Computed values

Within PBE, Pd1 Se1 Te1 in P3m1, no. 156 is found to have an atomic volume of 22.7 A^3/atom.

Within PBEsol, the (1 1 1) facet of Ni1 Si2 in Fm-3m, no. 225 (6.2-Å-thick slab) is found to have an avg. NN distance r_NN of 2.305 angstrom, a film thickness (nucleus to nucleus) of 4.386 angstrom and a shortest interatomic distance d_min of 2.303 angstrom.

The (0 1 0) facet of C3 Ca1 Cd2 N6 in C2/m, no. 12 (16.0-Å-thick slab) was studied in PBEsol, where its ionisation energy equals 5.29 eV.

Cu2 Ni1 O4 in Imma, no. 74 was studied in PBEsol (remark: doubtful: it includes the strain energy of another functional's geometry), where its E_form equals -0.69 eV atom⁻¹.

The (1 1 0) facet of Br1 F1 Na2 in P4/mmm, no. 123 (8.4-Å-thick slab) was studied in PET-MAD-S 1.6 (machine-learned potential), where its surface energy σ equals -0.03 J/m².

Within r2SCAN, a Zr_Li center in Li1 Mg7 in P-6m2, no. 187 (dopant: Zr, 16.7%) (remark: doubtful: differences from other cells or methods may come from unequal k-meshes, smearings or other settings) is found to have a D(E) averaged from about 0.4 eV below to about 0.4 eV above E_F of 0.421 states/eV per atom.

A sheet of WReO4 was studied in PBEsol, where its E_vac − E_F equals 5.14 eV.

Within PBE, a Mo_Ta center in K2 Nb1 O6 Ta1 in P4mm, no. 99 (site fraction 1/4) is found to have an a of 4.005 angstrom, a c of 8.197 angstrom, an avg. dopant–NN distance (6 neighbors) of 1.985 angstrom and a change in cell volume per atom of -0.599 %.

Within PBE, ordered Sn0.5Ge0.25Si0.25 in R3m, no. 160 is found to have an a of 4.313 angstrom and a c of 21.65 angstrom.

Within PBEsol, Ag3 Co1 in Pm-3m, no. 221 (remark: not the ground state) is found to have an atomic volume of 15.2 A^3/atom.

Within PBE, a V_Ti[0] center in Nb1 O4 Ti1 in I-4m2, no. 119 (30-atom supercell, referenced to the pure elements) is found to have an E_f of 2.04 eV.

Within HSE06@PBE, the (11-20) facet of ordered AlAs0.5Sb0.5 in R3m, no. 160 (6.3-Å-thick slab) is found to have an ionisation energy of 5.39 eV.

A neutral Mg-on-V antisite in LiMgVO4 in Cmcm (28-atom cell) was studied in PBEsol+U (remark: doubtful), where its total magnetization of the cell equals 3 μB.

Within MACE-MPA-0+D3(BJ) (machine-learned potential), the (1 1 0) facet of chalcopyrite MgSiN2 in I-42d, no. 122 (9.8-Å-thick slab) is found to have a surface energy σ of 2.75 J/m².

Within optB88-vdW, N substituting for C in HfNbC2 in P3m1 (1 in 18) (remark: doubtful: it includes the strain energy of another functional's geometry) is found to have a ΔE_sub of -1.93 eV.

C3 Hf2 N1 Zr2 in R-3m, no. 166 was studied in PET-MAD-S 1.6 (machine-learned potential), where its E_form equals -1.35 eV atom⁻¹.